First-principles data

At the PBEsol on r²SCAN geometries level, Pt on Cu's site in amorphous Cu50Zr50 (mean over sites) (remark: not checked against measurements; a learned potential made the glass; sites were chosen for an easy hop of the host's atom) shows an attractive interaction energy with a neighbouring Cu vacancy (negative if repulsive) of 0.16 eV.